DFT results

With r2SCAN, we obtain for tetragonal YPa₂S₃ (space group I4/mmm, no. 139) a net spin moment (with spin-orbit coupling) of 0.00 μB per formula unit.
With r2SCAN, we obtain for tetragonal La₂ScAu₂ (space group P4/mbm, no. 127) a net spin moment (with spin-orbit coupling) of 0.24 μB per formula unit.
Calculations on monoclinic Ca₄GaBi (space group C2/c, no. 15) with r2SCAN yield a net spin moment (with spin-orbit coupling) of 1.00 μB per formula unit.
With r²SCAN+rVV10, we obtain for monoclinic Ba₈Au₂O (space group C2/m, no. 12) a net spin moment (with spin-orbit coupling) of 1.49 μB per formula unit.
Calculations on tetragonal TaWNi₁₄ (space group P4/mmm, no. 123) with r2SCAN yield a net spin moment (with spin-orbit coupling) of 3.93 μB per formula unit.
With r2SCAN, we obtain for tetragonal Ti₅TaSn₂ (space group I4/mmm, no. 139) a net spin moment (with spin-orbit coupling) of 1.31 μB per formula unit.
Calculations on SrAuGe (space group P63/mmc) with r2SCAN yield a net spin moment (with spin-orbit coupling) of 0.35 μB per formula unit.
Calculations on tetragonal Sr₅Pd₂Sn (space group I4/mcm, no. 140) with r2SCAN yield a net spin moment (with spin-orbit coupling) of 0.11 μB per formula unit.
With r2SCAN, we obtain for cubic Zr₄IrAu (space group F4̄3m, no. 216) a net spin moment (with spin-orbit coupling) of 0.50 μB per formula unit.
Calculations on Ba2HgF8 (space group Immm) with r2SCAN yield a net spin moment (with spin-orbit coupling) of 0.49 μB per formula unit.
With r2SCAN, we obtain for rhombohedral Tl₂BiW₃O₁₂ (space group R3̄m, no. 166) a net spin moment (with spin-orbit coupling) of 0.71 μB per formula unit.
With r2SCAN, we obtain for hexagonal Zr₉Re₄P (space group P6₃/mmc, no. 194) a net spin moment (with spin-orbit coupling) of 0.63 μB per formula unit.
Calculations on orthorhombic Rb₃U₂O₇ (space group Cmcm, no. 63) with r²SCAN+U yield a net spin moment (with spin-orbit coupling) of 0.94 μB per formula unit.
With r2SCAN, we obtain for La5Sn2Ge2 (space group Cmce) a net spin moment (with spin-orbit coupling) of 0.93 μB per formula unit.
With r2SCAN, we obtain for tetragonal Ta₃Mn₄Ga (space group P4/mmm, no. 123) a net spin moment (with spin-orbit coupling) of 5.73 μB per formula unit.
With r²SCAN+rVV10, we obtain for La6RuBi2 (space group P-62m) a net spin moment (with spin-orbit coupling) of 2.17 μB per formula unit.
With r²SCAN+rVV10, we obtain for Sr5Bi2 (space group C2/c) a net spin moment (with spin-orbit coupling) of 1.94 μB per formula unit.
Calculations on orthorhombic Ti₁₂SnSb₃ (space group Pmmm, no. 47) with r2SCAN yield a net spin moment (with spin-orbit coupling) of 10.92 μB per formula unit.
Calculations on La2Rh4Bi3Sb (space group P-4m2) with r2SCAN yield a net spin moment (with spin-orbit coupling) of 0.92 μB per formula unit.
With r2SCAN, we obtain for monoclinic HfZr₅Pd₆ (space group C2/m, no. 12) a net spin moment (with spin-orbit coupling) of 0.49 μB per formula unit.
With r²SCAN+rVV10, we obtain for rhombohedral Ba₈Ag₃Au (space group R3̄m, no. 166) a net spin moment (with spin-orbit coupling) of 0.68 μB per formula unit.
Calculations on tetragonal La₁₂In₃Bi (space group P4/mmm, no. 123) with r2SCAN yield a net spin moment (with spin-orbit coupling) of 1.11 μB per formula unit.
Calculations on orthorhombic Ca₂LaPt (space group Cmcm, no. 63) with r2SCAN yield a net spin moment (with spin-orbit coupling) of 0.43 μB per formula unit.
With r2SCAN, we obtain for monoclinic Ti₃Pt₂Ga₄ (space group C2/m, no. 12) a net spin moment (with spin-orbit coupling) of 0.30 μB per formula unit.